Computed values

compound, space group, theory, result
trigonal Gd6MnSi2S14, P3, DFT (r2SCAN), hole mass (in the ab plane) 11 m_e; hole mass (along c) 29 m_e
orthorhombic Cs2SnF4, Cmcm, DFT (r2SCAN), hole mass (along c) 0.35 m_e